Simulation summary

Q: What does MACE-MPA-0 (machine-learned potential) give for CrNi₂Ga (P4/mmm)?
A: The formation energy is -0.10 eV/atom.

Q: What does MACE-MPA-0 (machine-learned potential) give for Mn₃FeNi₂ (P4/mmm)?
A: The formation energy is 0.01 eV/atom.

Q: What does WC give for ScSeS (P1̄) (remark: doubtful: it includes the strain energy of another functional's geometry)?
A: The formation energy is -1.55 eV/atom.

Q: What does SevenNet-0 (machine-learned potential) give for K2MnFeC6N6 (Fm-3m)?
A: The formation energy is -0.21 eV/atom.

Experiment gives BiI (C2/m) a formation enthalpy of -13.33 kcal/mol (298 K).
Task: estimate the DFT (r2SCAN) result for beta-BiI (C2/m) (remark: doubtful: it includes the strain energy of another functional's geometry).
Answer: formation energy -0.46 eV/atom

Task: estimate the PET-OMat-S (machine-learned potential) result for Co₄Al₃Ni₃ (P3m1).
Answer: formation energy -0.04 eV/atom

Task: estimate the r²SCAN+rVV10 result for CoAg₃Sn₄ (P3̄m1).
Answer: formation energy 0.10 eV/atom

Task: estimate the DFT (PBEsol) result for ordered In₀.₆Ga₀.₄P₀.₄As₀.₆ (R3m).
Answer: formation energy -0.22 eV/atom

Task: estimate the DFT (PBEsol) result for Ag₂Cu₇ (P3̄1m).
Answer: formation energy 0.09 eV/atom

Measurements on Ag0.5Au0.5 (alloy, Fm-3m) find a formation enthalpy of -0.95 kcal/mol (solid solution).
Task: estimate the MACE-MPA-0 (machine-learned potential) result for AuAg (P2₁/m).
Answer: formation energy -0.05 eV/atom

Q: What does vdW-DF3-opt2 give for Sb₄Te₂S (R3̄m)?
A: The formation energy is -0.15 eV/atom.

Task: estimate the SevenNet-l3i5 (machine-learned potential) result for CuZnO₂ (P3m1).
Answer: formation energy -0.87 eV/atom

Q: What does PET-OMat-S (machine-learned potential) give for Hf₆PdGa₂ (P6̄2m)?
A: The formation energy is -0.40 eV/atom.

Task: estimate the WC result for SnCN₂ (R3̄m).
Answer: formation energy 0.13 eV/atom

Task: estimate the DFT (PBEsol) result for InAlTe2 (I4/mcm).
Answer: formation energy -0.34 eV/atom

Q: What does hybrid DFT (HSE06) give for In₈GaSi (P1)?
A: The formation energy is 0.12 eV/atom.